First-principles data

CaCN2 [Pnma], (011) surface, ending in N over CaC; r2SCAN; outer atoms move out from slab middle (N) -0.24 Å
monoclinic dysprosium phosphide DyP5 [P21/m, No. 11], (10-1) surface plane, terminated by 2 P over DyP2; r2SCAN; outer atoms move out from slab middle (P) -0.44 Å